## TiPd2 in I4/mmm
LDA+SOC results
DOS within ~0.2 eV of EF: 0.727 states/eV per atom
average Fermi velocity: 3.076 10⁵ m/s

## Sr2CdH6 in Fm-3m
PBEsol results
stiffness matrix element C44: 32.53 GPa
polycrystalline Poisson's ratio ν (Hill average): 0.210
vL (polycrystal): 4.415 km/s
vt (polycrystal): 2.675 km/s
θD^el: 380.0 K

## Hf4Al2CN in P-3m1
r2SCAN results
bulk resistivity at room temperature: 24.8 uOhm cm

## MgCd4S3Te2 in I-4m2
r2SCAN results
softest optical mode frequency at q = 0 (negative if unstable): 34.17 1/cm
mean κ_lat (T = 300 K): 5.298 W/m-K
lattice thermal conductivity perpendicular to the c axis at 300 K: 6.127 W/m-K
lattice thermal conductivity (κxx + κyy + κzz)/3 at 300 K with one isotope per element: 5.442 W/m-K

## Ba2ScFeO6 in Fm-3m
LC-ωPBE results
remark: not the ground state
polycrystalline Poisson's ratio ν (Hill average): 0.237
vL (polycrystal): 7.117 km/s
vt (polycrystal): 4.177 km/s
θD^el: 594.3 K

## GaSb in R-3m, uniaxially strained by +2% along [0001]
r2SCAN results
lattice parameter a: 4.329 Å
c-axis lattice parameter: 21.77 Å
D_calc: 5.399 g/cm³
average nearest-neighbour interatomic distance: 2.584 Å
shortest Ga–X distance (X in the first shell): 2.494 Å
largest Ga–ligand distance in the first coordination shell: 2.674 Å
expt.: unstrained GaSb (F-43m): density 5.6137 g/cm³ (single crystal, 298 K)

## TiIrAs in P-62m
r2SCAN results
formation energy from the elements: -0.74 eV per atom

## Hf2Si3C4Ge in R3m, 6 GPa
PBEsol results
softest optical mode frequency at q = 0 (negative if unstable): 27.53 1/cm

## Bi4As2Se3S in Cm
SevenNet-l3i5 (machine-learned potential) results
formation energy from the elements: -0.22 eV per atom

## Ta2TiWSi4 in Pmm2
r2SCAN results
DOS within ~0.2 eV of EF: 0.402 states/eV per atom

## Pb2TeSe4S2 in C2
rVV10 results
atomic volume: 27.7 Å³ per atom

## Sn2Cd3SSe4 in Imm2
PBEsol results
softest optical mode frequency at q = 0 (negative if unstable): 16.18 1/cm
average ε∞: 7.827
static refractive index n(0) averaged over directions: 2.798